Simulation summary

compound	symmetry	case	functional	remark	result
cubic carbon (C)	Fd-3m	complex of B on a lattice site and Al on a lattice site (B_C–Al_C), charge +1, spin 1/2, about Cs symmetry, nucleus: B with 3 C at 1.53 Å and 1 Al at 1.92 Å, part of the defect, 3.13 Å from the atom with the most spin	r²SCAN on HSE06 geometries	probably depends on the cell's size; in a test radical the isotropic part was over 25% off the all-electron value	¹¹B Fermi contact term A_iso -2.25 MHz; axial part b of the boron-11 hyperfine tensor (where A∥ = a + 2b) 0.85 MHz
amorphous phase of In-Ga-Zn-O with 4:1:1 cation stoichiometry	-	H atom (neighbours In at 1.78 Å (which has 4 O), In at 1.93 Å (4 O); nearest O at 2.32 and 2.37 Å; H at 2.16 Å) at an O vacancy holding two H (charge 0; as two H on metals; the missing O was bonded to 3 In; nearest metals In at 2.1 Å, In at 2.2 Å, In at 2.2 Å, In at 3.0 Å and In at 3.4 Å)	LAK on r²SCAN geometries	such values missed their lab check, which had only other elements; a learned potential made the glass	NQCC C_Q for ²H 0.080 MHz; asymmetry parameter of the nuclear quadrupole interaction 0.12
Al2O3/In0.5Ga0.5As(001) stack (As-terminated substrate)	-	added F atom (bonded to 1 Al at 1.70 Å; 0.9 Å into the amorphous Al2O3 from the interface) at an As dangling bond (backed by one As, one Ga and one In) with added F (charge -2; at the interface) in a stack	hybrid DFT (HSE06)	one small model of the interface; the alloy is an ordered stand-in; the passivant doesn't stay bonded at the defect; the defect has rebonded away from its first site	q_F (IAO, ground state) -0.60 e
α-cristobalite SiO2(101) with 4.9 single silanols per nm²	-	band of the O-H stretch of hydrogen-bonded OH bonded to Si (one mode per cell) at the reacting site before the step Ga-O-H* + HfCl4 → Ga-O-HfCl3* + HCl (earlier: GaMe3 binds at O-H and loses Me as CH4, then H2O replaces the grafted group's Me with OH, releasing CH4 (twice)), 1.6 nm² cell	DFT-PBEsol	another conformer than in r2SCAN+rVV10	average length of the bonds undergoing the stretching vibration 0.996 angstrom
zinc-blende boron nitride	-	Co replacing B (Co_B), charge +1, spin 1/2, about Cs symmetry, nucleus: Co with 4 N at 1.74 to 1.75 Å, part of the defect and with the most spin	DD-PBE0 on HSE06 geometries	not checked against measurements	CQ(⁵⁹Co) -114 MHz
pre-reaction complex of the gas-phase ligand exchange Pt(CH2CHCH2)2 + Ga(CH3)3 → Pt(CH2CHCH2)(CH3) + Ga(CH2CHCH2)(CH3)2	-	singlet spin state	PW6B95-D3(BJ)//ωB97X-D3(BJ)	not checked against measurements	enthalpy at 298 K with respect to the infinitely separated reactants -40.2 kJ mol⁻¹
amorphous InGaZnO4	-	Zn atom (bonded to 4 O; 3.81 Å from the defect) at an O vacancy with one H 2.6 Å away (charge -1; as H on metal; the missing O was bonded to 1 In, 1 Ga and 1 Zn; the metals nearest to the vacant site are In at 1.5 Å, Ga at 1.6 Å, Ga at 2.6 Å, Ga at 3.5 Å and Ga at 3.6 Å)	DFT (r2SCAN)	such values missed their lab check; a learned potential made the glass; the structure isn't a minimum in HSE06; metals trap two of the electrons, and in HSE06 such forms are almost never as stable as charge +1	C_Q(⁶⁷Zn) -27.8 MHz; asymmetry parameter of the nuclear quadrupole interaction 0.24
RuAl(110) surface carrying 4.0 Cl atoms per nm² on its terrace	-	etch step *RuCl + *Cl → RuCl2(g) (the Ru is an adatom, and takes Cl from the terrace), 1.00 nm² surface cell	RPBE//r²SCAN+rVV10	not checked against measurements; its electronic state is in doubt; r2SCAN+rVV10's magnetism here may be an artefact	reaction barrier 0.66 eV
hexagonal lanthanum oxide	P-3m1	complex of Sr replacing La and Si replacing La (Sr_La–Si_La), charge +1, spin 1/2, about C1 symmetry, nucleus: Si with 4 O at 1.65 to 1.67 Å, part of the defect, 3.4 Å from the atom with the most spin	DD-PBE0 on HSE06 geometries	a lower, rearranged state exists; the isotropic part lacks core polarization	²⁹Si Fermi contact term 2.76 MHz; silicon-29 dipolar hyperfine coupling constant (A∥ − A_iso)/2 -0.43 MHz
wurtzite AlN	P63mc	Ge on Al's site next to S on N's site, charge +1, spin 1/2, about Cs symmetry	r²SCAN on HSE06 geometries	this charge is never the stable one	total aluminum spin population 0.16 electrons; total germanium spin population 0.34 electrons; total nitrogen spin population 0.50 electrons; total sulfur spin population -0.01 electrons
amorphous phase of In-Ga-Zn-O with 1:3:6 cation stoichiometry	-	O atom (bonded to 2 Ga and 1 Zn at 1.85 to 2.00 Å), pristine structure from quench run 5	r²SCAN with semicore states	such values missed their lab check; a learned potential made the glass	electric quadrupole coupling constant C_Q of the O-17 nucleus 4.45 MHz
antiferrodistortive strontium titanate	-	Mn replacing Ti (Mn_Ti), N↑ − N↓ equivalent to 4 μB at q = -1 and 5 μB at q = -2	DFT (r2SCAN)	one charge would lose its carrier to a band; depends on the cell's size; may include a distortion of the host itself; from an extrapolated curve; such values missed their lab check	lattice relaxation energy in charge state -2, starting from the relaxed structure of charge state -1 1.01 eV; SHR in charge state -2, from the geometry of charge state -1 46
shorted capacitor of polar (Pca21) Hf0.5Zr0.5O2 (001) on Ti-ended TiN(111) and under Nb-ended NbN(111)	-	8 cation planes thick, ordered alloy, rock-salt TiN and rock-salt NbN strained to fit the film, abrupt single-domain model, polarization counted from cubic fluorite, polarized toward the top interface	TASK on r²SCAN+rVV10 geometries	the same calculation in HSE06 missed its lab check; an electrode reconstructed; electrons in the film probably pin an interface's barrier	electron barrier Φe at the interface with negative bound polarization charge 1.07 eV; electron barrier height for polarization directed toward the interface 0.37 eV; p-type SBH (polarization away from the interface) 4.25 eV; p-type SBH (polarization into the interface) 4.95 eV
amorphous SiO2 on monolayer MoS2	-	Mo atom (bonded to 5 S at 2.35 to 2.39 Å; 2.3 Å from the defect's centre; 3.0 Å into the monolayer MoS2 from the other interface) at an S vacancy (charge 0; 1.5 Å into the monolayer MoS2 from the interface) in a stack	r²SCAN ΔSCF on HSE06+D3(BJ) geometries	atoms' shifts narrowly missed their lab check; one small model of the interface; includes a wider rearrangement of the stack; atoms move off their sites	Mo 3d core-level binding-energy shift relative to the mean line inside the defect-free monolayer MoS2 -0.14 eV
interstitial H in amorphous Ga2O3	-	Fermi level at the conduction band minimum, against ½H2	DD-PBE0	a learned potential made the glass; the activation energy is too high, to judge by measurements	standard deviation across samples of the minimum formation energy plus long-range diffusion barrier, charge +1 0.14 eV
gas-phase addition of HCOOH to MoO2Cl2 to form MoO(HCOO)(OH)Cl2	-	-	ωB97X-D3(BJ)	-	activation entropy at 298 K and 1 bar relative to the separated reactants on the singlet surface -181.8 J/(mol K); zero-point energy correction to the activation enthalpy from separated reactants (singlet pathway) 1.9 kJ mol⁻¹
α-alumina	-	complex of Ge replacing Al and Cl replacing O (Ge_Al–Cl_O), charge -1, spin 1/2, about C1 symmetry, nucleus: Al with 5 O at 1.80 to 1.99 Å and 1 Cl at 2.12 Å, 4.4 Å from the atom with the most spin	r²SCAN on HSE06 geometries	-	²⁷Al quadrupolar coupling constant -4.71 MHz; spin density integrated over the atom's Voronoi cell 0.008 electrons
bare CoSi2(111), ending in a Si-Co-Si trilayer	-	ordered monolayer of the amine C4H11N (R-NH2 → RNH2*, R = butyl), coverage 4.1 molecules nm⁻², 2 per surface cell	rev-vdW-DF2	not every molecule is bonded to the surface	number of gauche dihedrals in the tail chains 0 per cell; mean molecule–substrate bond count 0.5 per molecule; N(molecule)–Si(surface) bond length 1.96 angstrom
amorphous In-Zn oxide (In:Zn = 2:1)	-	In atom (bonded to 6 O; 3.81 Å from the defect) at interstitial H (charge -1; as H on metal; nearest metals Zn at 1.7 Å, In at 1.9 Å, Zn at 2.8 Å, Zn at 3.0 Å and Zn at 3.4 Å)	DFT (r2SCAN)	not checked against measurements; a learned potential made the glass; usually not the lowest form at this charge; includes a lasting rearrangement of the glass; without the cell's charged background, about 0.2 eV higher per unit of positive charge; with the core hole its sign may differ	initial-state contribution to the In 1s binding energy shift from the average over In atoms in the defect-free film 0.07 eV; ΔEB(In 1s, initial state) with respect to the same site in the defect-free cell -0.10 eV
monoclinic hafnium oxide	P2_1/c	complex of W replacing Hf and Ca replacing Hf (W_Hf–Ca_Hf), charge -2, spin 1, about C1 symmetry, nucleus: Hf with 7 O at 2.06 to 2.25 Å, 3.41 Å from the atom with the most spin	r²SCAN on HSE06 geometries	hardly checked against measurements for such a metal; the isotropic part lacks core polarization	A_iso(¹⁷⁷Hf) 7.24 MHz; ¹⁷⁷Hf anisotropic hyperfine parameter b (A∥ = a + 2b) -0.22 MHz
SiCl4(ads) → SiCl3(ads) + Cl(ads) on TiSi2(111) (C54 phase, Si termination, I precoverage 5.9 nm⁻²)	-	surface cell area 1.36 nm²	RPBE//rev-vdW-DF2	the layer has a lower arrangement that the search missed; the barrier may be too high, as the path starts above the reactants' lowest state; the layer rearranges into a higher form than its reference, and a lower one may exist; DFT didn't follow the whole path; the reactant is unbound in this method, so this means little	barrier height from the adsorbed reactant to the transition state 2.61 eV
InAl3As4	P-43m	Cr on In's site, an ordered alloy	DD-RSH-CAM	less sure for a partly filled d or f shell; a charge may not be stable; this method missed its lab check	(0/+1) defect level above the top of the valence band 0.06 eV; (0/+1) defect level below the bottom of the conduction band 2.20 eV
single interstitial Ag atom in a-ZrSiO4	-	charge state -1, EF at midgap, averaged over the lowest-energy site of each cell	PBEsol on r²SCAN geometries	not checked against measurements; a learned potential made the glass	insertion energy relative to bulk Ag 3.37 eV; E_sol (ref. free Ag atom) 0.28 eV
gas-phase dissociative electron attachment e⁻ + Sn(hmds)(OH) → Sn(hmds)⁻ + OH	-	hmds: bis(trimethylsilyl)amido	ωB97M-V//ωB97X-D3(BJ)	not checked against measurements	thermochemical onset at 0 K 2.93 eV